NaLuSe2 (R-3m), (11-20) surface, 10.0 Å film
functional: LDA
calculated band gap E_g: 1.59 eV

rhombohedral BaPbTa15O32 (R3)
functional: HSEsol
calculated band gap E_g: 0.00 eV